Computed values

| Compound | Space group | Case | Theory | Remark | Result |
|---|---|---|---|---|---|
| the gas-phase dissociative ionization e⁻ + CrBr2 → CrBr + Br⁺ + 2 e⁻ | - | - | r²SCAN-D4//ωB97X-D3(BJ) | not checked against measurements | thermodynamic threshold energy at 0 K 15.06 eV |
| Ti_Cu in a-Cu50Ta50 | - | mean over sites | DFT (r2SCAN) | a learned potential made the glass | Bader charge on the Ti atom 0.95 e; volume assigned to titanium by Bader partitioning of the charge density 10.4 Å^3; local moment on the Ti atom 0.1 Bohr magnetons; minimum interatomic distance to Ti 2.44 Å |
| MnP-type NiSi | Pnma | Co migration by the vacancy mechanism, path: the lowest for long-range travel along one line, on Ni's site, paired with a vacancy of Ni | RPBE | not checked against measurements | activation barrier for hopping 2.40 eV |
| additional C atom in a-Ta2N | - | mean over cells, without zero-point energy | DFT (r2SCAN) | not checked against measurements; an unconverged hop may be higher; for H in metallic glasses such barriers are mostly above the measured ones; a learned potential made the glass | activation energy of permeation (per atom, from diamond) 1.32 eV; diffusivity activation energy (Ea) 2.61 eV |
| reaction RuO(cymene)* → Ru(cymene)* + O* on Ru(10-15) | - | cymene: p-cymene | harmonic transition-state theory on r²SCAN+rVV10//rev-vdW-DF2 | the same calculation in rev-vdW-DF2 missed its lab check on barriers; the barrier may be far too high, as the path may not begin at the reactant's lowest pose | common logarithm of the rate constant of the back reaction in s⁻¹ per site, at 300 °C and unit coverages 2.1 |
| polar o-Hf0.5Zr0.5O2 with 6.25% of the cations replaced by Gd and 1.56% of the O sites left vacant as compensation | - | clamped to the polar phase's (111) plane at -3% biaxial strain, in its own lowest orientation, one quasi-random Hf15Zr15Gd2O63 cell | HSE06 on r²SCAN+rVV10 geometries | not checked against measurements | total energy relative to the ferroelectric orthorhombic (Pca2_1) film -1.2 meV per formula unit |
| o-HfO2 | Pca21, no. 29 | iridium replacing hafnium (Ir_Hf) | G0W0 from r²SCAN + r²SCAN relaxation energies | spin-orbit coupling matters here, and is left out; less sure for a partly filled d or f shell; the host's gap may be too narrow; not converged with the cell's size; not checked against measurements | ε(0/−) − Ev 2.71 eV; ε(−/3−) − Ev 4.22 eV |
| reaction of gaseous WCl6 with 7 SiHCl3(g) to give solid WSi2, 5 SiCl4(g) and 7 HCl(g) | - | - | r²SCAN+rVV10//rev-vdW-DF2 | this method missed its lab check, putting depositions too far uphill | electronic energy of reaction 0.94 eV; free energy of reaction, ΔGr, at 200 °C and a partial pressure of 1 bar for each gas -1.29 eV; free energy of reaction, ΔGr, at 300 °C and a partial pressure of 1 bar for each gas -1.72 eV; free energy of reaction, ΔGr, at 400 °C and a partial pressure of 1 bar for each gas -2.16 eV |
| TiSi2 | Fddd | off-center O on Ti's site, with a the shortest axis and c the longest | DFT (r2SCAN) | not checked against measurements | formation energy relative to the most stable O site in the extreme Ti-rich limit, where a native defect has zero formation energy 2.88 eV; formation energy relative to the most stable O site in the extreme Si-rich limit, where a native defect has zero formation energy 0.00 eV; ΔEf relative to the most stable O site (midpoint chemical potentials) 0.75 eV |
| the reaction Ir(CH2CHCH2)(CO)3(g) + Al(C2H5)3(g) → IrAl(s) + 5/6 CH3CHCH2(g) + 13/4 C2H4(g) + 3 CO(g) + H2(g) | - | - | r²SCAN+rVV10//rev-vdW-DF2 | this method missed its lab check, putting depositions too far uphill | electronic energy of reaction 2.54 eV; free energy of reaction, ΔGr, at 200 °C and a partial pressure of 1 bar for each gas -1.88 eV; free energy of reaction, ΔGr, at 300 °C and a partial pressure of 1 bar for each gas -2.69 eV; free energy of reaction, ΔGr, at 400 °C and a partial pressure of 1 bar for each gas -3.49 eV |
| (Ca, V)-codoped w-AlN with Ca on 16.7% and V on 8.33% of cation sites | - | stress-free, one quasi-random Al36Ca8V4N48 cell, lowest unconstrained path found for polarization reversal in 48 formula units | r²SCAN+rVV10 | not checked against measurements | ΔEsw (switching barrier) 74.0 meV per formula unit |
| surface reaction Al(N(CH3)2)Cl(ads) → Al(N(CH3)2)(ads) + Cl(ads) on RuAl(100) with Al termination | - | - | rev-vdW-DF2 | this method puts whole depositions too far uphill | ΔEr (each adsorbed species calculated separately) 0.20 eV |
| bare W(110) | - | C atom (in C4H4; bonded to H and 2 C, and to W of the surface) of reacted thiophene (split into C4H4 (on W) and S (on W)), coverage 0.88 per nm² | r²SCAN on r²SCAN+rVV10 geometries | other products may be lower | ground-state Bader charge of C -0.21 e; q_Bader(C) with the core hole (hole charge included) -1.27 e; number of electrons gained by the adsorbate on core-hole formation from Bader analysis, which overestimates the charge transfer 0.85 |
| clean m-ZrO2 (-111) surface | - | etch step PF3(g) → F (on 1 Zr) + PF2 (on 1 O and 2 Zr) (PF3 breaking its P-F bond), 1.33 nm² cell | r²SCAN+rVV10 | the saddle covers only a later part of the step | change in outward dipole moment per cell from the initial surface to the transition state -0.20 e Å |
| amorphous In-Ga-Zn oxide (In:Ga:Zn = 2:2:1) | - | O atom (bonded to 1 In and 2 Ga; 2.86 Å from the defect) at interstitial H (charge -1; as H on metal; nearest metals Zn at 1.6 Å, In at 2.3 Å, In at 2.6 Å, Ga at 3.4 Å and In at 3.6 Å) | DFT (r2SCAN) | not checked against measurements; a learned potential made the glass; usually not the lowest form at this charge; without the cell's charged background, about 0.2 eV higher per unit of positive charge; with the core hole its sign may differ | O 1s BE shift (initial state only) vs. mean O BE of the defect-free film 0.07 eV; initial-state O 1s core-level binding energy shift relative to the same atom in the defect-free structure -0.08 eV |
| reaction Ir(Me-amd)* + O* → Ir* + CH3NC(CH3)(O)NCH3* on Ir(111) | - | Me-amd: N,N'-dimethylacetamidinate | optB88-vdW//rev-vdW-DF2 | the same calculation in rev-vdW-DF2 missed its lab check; the saddle is only one stage's, and another may be higher; DFT didn't follow the whole path | transition-state energy relative to the separately adsorbed reactants 1.57 eV |
| an O vacancy with added H near the interface of amorphous HfO2 on amorphous InGa3Zn2O8 | - | 0.7 Å into the amorphous InGa3Zn2O8 from interface 1 | DFT (r2SCAN) | one site in one model; a nearby site is lower; a lower state of another sort isn't counted; a lower structure may be missing; the passivant doesn't stay bonded at the defect; its depth differs with its charge; not checked against measurements | passivation reaction energy referenced to H2 molecules, with the Fermi level at mid-gap of amorphous InGa3Zn2O8 (negative = exothermic) -1.84 eV |
| AlCl3 adsorbed on Mo(110) | - | - | RPBE//rev-vdW-DF2 | the same calculation in rev-vdW-DF2 missed its lab check on binding energies; some starts fell apart, so it may be short-lived | ΔG_ads (harmonic approximation, 200 °C, 10 Pa) -0.07 eV; ΔG_ads (harmonic approximation, 300 °C, 10 Pa) 0.17 eV; ΔG_ads (harmonic approximation, 400 °C, 10 Pa) 0.41 eV |
| aluminum-doped Hf0.5Zr0.5O2, antipolar orthorhombic phase (Pbca), 18.8% of cation sites doped, 4.69% of oxygen sites vacant as compensation | - | stress-free, one quasi-random Hf13Zr13Al6O61 cell | HSE06 on r²SCAN+rVV10 geometries | not checked against measurements | energy relative to the polar orthorhombic Pca2_1 phase 7.5 meV per formula unit |
| CH3C(CH)CH3 adsorbed on Cu(111) | - | - | optB88-vdW//rev-vdW-DF2 | the same calculation in rev-vdW-DF2 missed its lab check | formation energy referenced to gas-phase CH4 and H2 3.63 eV |
| MoNiP2 | P63/mmc | r2SCAN structure | r²SCAN + Boltzmann transport with a constant relaxation time | this method missed its lab check on Hall coefficients for a constant mean free path; the mean Hall coefficient's sign depends on the scattering that is assumed | ordinary low-field Hall coefficient RH for B ∥ a at 295 K (negative for electrons) 4.65 ×10⁻¹⁰ m³/C; ordinary part of the weak-field Hall coefficient at 295 K for H//c (RH < 0 if electron-like) -7.33 ×10⁻¹⁰ m³/C; ordinary RH at 295 K (low-field limit, directional average, negative if electron-like) 0.654 ×10⁻¹⁰ m³/C |
| gas-phase reaction InMe2(OiPr) → InMe2(OH) + propene | - | - | CCSD(T)//PBE0-D3(BJ) | not checked against measurements | ΔH(298 K) of reaction 56.9 kJ mol⁻¹ |
| ZnS | P63mc | inversion domain boundary of the type IDB* on (10-10), after sliding sideways from the ideal structure, repeated every 30 Å | HSE06 on r²SCAN geometries | not checked against measurements | theoretical Eg without the fault 3.443 eV |
| amorphous Si3N4 surface with 4.3 NH2 nm⁻² and 4.3 NH nm⁻² | - | bis(ethylcyclopentadienyl)ruthenium adsorbed on a full inhibitor layer of trichloro(propyl)silane (bound by Si(nPr)Cl3 + H* → SiC3H7Cl2* + HCl; 2.6 per nm²), less one molecule per cell,, 1.16 nm² cell, gas at 10 Pa | transition-state theory on rev-vdW-DF2//r²SCAN+rVV10 | not checked against measurements; one patch of a glass that a learned potential made; the slab has a lower form; with estimated vibrations | common logarithm of the fraction of sites occupied by the intact molecule at equilibrium at 250 °C, disregarding reactions -8.7 |